crystal & space group & theory & result & experiment \\
\hline
orthorhombic PtLa4Te3 & Cmmm, orthorhombic & HSE06 & density 7.21 g/cm³; formation energy ΔEcp relative to the most competing phases 27 meV/atom & - \\
tetragonal GaAu8 & I4/mmm, tetragonal & r2SCAN & density 17.48 g/cm³; formation energy ΔEcp relative to the most competing phases 36 meV/atom; atomization energy per atom 3.34 eV atom⁻¹; DOS at the Fermi level 0.28 per eV per atom & - \\
Nb48Si15As & P1 & r2SCAN & density 7.55 g/cm³; formation energy ΔEcp relative to the most competing phases 8 meV/atom; atomization energy per atom 6.45 eV atom⁻¹; DOS at the Fermi level 0.60 per eV per atom & - \\
Zr6PtGa & Pm-3 & r2SCAN & density 8.27 g/cm³; formation energy ΔEcp relative to the most competing phases 42 meV/atom; atomization energy per atom 5.80 eV atom⁻¹; DOS at the Fermi level 1.13 per eV per atom & - \\
cubic Al2Zr3N & P4_132, cubic & r²SCANh & density 5.66 g/cm³; formation energy ΔEcp relative to the most competing phases 65 meV/atom & - \\
orthorhombic CrCsO3Cl & Pnma, orthorhombic & r²SCAN+rVV10 & density 3.61 g/cm³; formation energy ΔEcp relative to the most competing phases -5 meV/atom; atomization energy per atom 4.33 eV atom⁻¹ & - \\
monoclinic Nb7NiBa8O28 & Cm, monoclinic & HSEsol & density 4.32 g/cm³; formation energy ΔEcp relative to the most competing phases 185 meV/atom & - \\
WC-type VN & P-6m2 & PBEsol & density 6.47 g/cm³; formation energy ΔEcp relative to the most competing phases -197 meV/atom; DOS at the Fermi level 0.14 per eV per atom & VN (cubic, Fm-3m): density 6.11 g/cm³ \\
tetragonal TaZr2Ge2 & P4/mbm, tetragonal & r2SCAN & density 9.20 g/cm³; formation energy ΔEcp relative to the most competing phases 19 meV/atom; atomization energy per atom 6.21 eV atom⁻¹; DOS at the Fermi level 0.35 per eV per atom & - \\
orthorhombic VCaNaO4 & Cmcm, orthorhombic & r2SCAN & density 3.05 g/cm³; formation energy ΔEcp relative to the most competing phases 13 meV/atom; atomization energy per atom 5.59 eV atom⁻¹ & - \\
cubic PdBaGe & P2_13, cubic & r2SCAN & density 6.66 g/cm³; formation energy ΔEcp relative to the most competing phases -102 meV/atom; atomization energy per atom 4.16 eV atom⁻¹; DOS at the Fermi level 0.22 per eV per atom & - \\
Tm7TiTa8C16 & P-1 & r2SCAN & density 11.94 g/cm³; formation energy ΔEcp relative to the most competing phases 17 meV/atom; DOS at the Fermi level 0.14 per eV per atom & - \\
ZnCo3Fe8O16 & Cm & r²SCAN+U & density 5.27 g/cm³; formation energy ΔEcp relative to the most competing phases 4 meV/atom & - \\
triclinic Cu7KP16 & P1, triclinic & r2SCAN & density 3.85 g/cm³; formation energy ΔEcp relative to the most competing phases 95 meV/atom; atomization energy per atom 3.56 eV atom⁻¹ & - \\
LaPdPt3B & P6/mmm & r2SCAN & density 13.94 g/cm³; formation energy ΔEcp relative to the most competing phases -28 meV/atom; atomization energy per atom 6.08 eV atom⁻¹; DOS at the Fermi level 0.32 per eV per atom & - \\
orthorhombic Mg3CaO4 & Cmmm, orthorhombic & r2SCAN & density 3.51 g/cm³; formation energy ΔEcp relative to the most competing phases 97 meV/atom; atomization energy per atom 5.26 eV atom⁻¹ & - \\
tetragonal Au2Pd5Y & I4/mmm, tetragonal & r2SCAN & density 12.61 g/cm³; formation energy ΔEcp relative to the most competing phases 17 meV/atom; atomization energy per atom 4.43 eV atom⁻¹; DOS at the Fermi level 0.35 per eV per atom & - \\
triclinic Al7Sc8CuF48 & P-1, triclinic & r2SCAN & density 2.99 g/cm³; formation energy ΔEcp relative to the most competing phases 4 meV/atom; atomization energy per atom 5.54 eV atom⁻¹ & - \\
hexagonal NiLiBO3 & P-6, hexagonal & r²SCAN+U & density 3.71 g/cm³; formation energy ΔEcp relative to the most competing phases 35 meV/atom & - \\
cubic CuNi3O & Pm-3m, cubic & r2SCAN & density 8.09 g/cm³; formation energy ΔEcp relative to the most competing phases 313 meV/atom; atomization energy per atom 4.29 eV atom⁻¹; DOS at the Fermi level 0.52 per eV per atom & - \\
monoclinic Mn2O5P & C2/c, monoclinic & r²SCAN+U & density 3.97 g/cm³; formation energy ΔEcp relative to the most competing phases 21 meV/atom & - \\
hexagonal Nd5Si3C & P6_3/mcm, hexagonal & r2SCAN & density 5.98 g/cm³; formation energy ΔEcp relative to the most competing phases 90 meV/atom; DOS at the Fermi level 0.93 per eV per atom & - \\
hexagonal NiCo3 & P6_3/mmc, hexagonal & r2SCAN & density 9.22 g/cm³; formation energy ΔEcp relative to the most competing phases -6 meV/atom; atomization energy per atom 4.73 eV atom⁻¹; DOS at the Fermi level 0.50 per eV per atom & - \\
monoclinic OsTi15S32 & C2/m, monoclinic & r²SCANh & density 3.42 g/cm³; formation energy ΔEcp relative to the most competing phases 47 meV/atom & - \\